Simulation summary

InAlN2 (R3m), neutral Al vacancy, 28-atom cell / PBE+D4 / net spin moment of the cell: 2.997 μB / largest spin moment on one atom: 0.404 μB